Formula, Symmetry, System, Method, Remark, Result
CsZn2GaSe4, I222, -, PET-OMAD-S (machine-learned potential), without LO-TO splitting, top zone-centre optical mode 335 1/cm
Ta5Mo3, Pmm2, -, PET-OMat-S (machine-learned potential), -, atomic volume 17.2 Å3/atom
Ir10CoNi, I4/mmm, -, optPBE-vdW, -, net magnetization 0.16 Bohr magnetons per atom
WMo7, Cmmm, -, vdW-DF2, -, "near-Fermi-level density of states (DOS, window half-width ≈ 0.2 eV) 0.560 states/eV per atom"
Pb3SnSe3Te, R3m, -, DFT-PBEsol, doubtful: the gap is so narrow that the bands may be crossed or inverted, theoretical minimum vertical band gap 0.074 eV
RbYSeTe, R3m, -, DFT (r2SCAN), -, "lowest optical phonon frequency at Γ (imaginary shown as negative) 68.82 1/cm; mean phonon thermal conductivity κph at a temperature of 300 K 2.494 W/(m·K); κL (⊥ c, 300 K) 2.915 W/(m·K); lattice thermal conductivity in the c direction at 300 K 1.654 W/(m·K); lattice thermal conductivity (κxx + κyy + κzz)/3 at 300 K with one isotope per element 2.522 W/(m·K)"
BeHg2Te3, Cmc21, -, B1WC, -, theoretical minimum vertical band gap 1.232 eV
Li2Tl2SSe3, C2, -, DFT (LDA), doubtful: it includes the strain energy of another functional's geometry, ΔEf -0.62 eV/atom
Sn2SiGe5, Cm, -, hybrid DFT (HSE06), -, atomic volume 25.2 Å3/atom
Ti2Pt2GeSi, R3m, uniaxially strained by -2.25% along [0001], DFT (r2SCAN), -, lattice constant a 4.203 Å; c-axis lattice parameter 20.03 Å; volumetric mass density 9.536 g/cc; mean nearest-neighbour distance 2.512 Å; shortest bond length from Si to its first coordination sphere 2.486 Å; largest Si–ligand distance in the first coordination shell 2.549 Å
MgAg2GeSe4, I-4, -, DFT (r2SCAN), -, lowest optical phonon frequency at Γ (imaginary shown as negative) 20.78 1/cm
Cd2SnSiAs4, I-42m, uniaxially strained by +1.2% along [100], BEEF-vdW, -, atomic volume 27.7 Å3/atom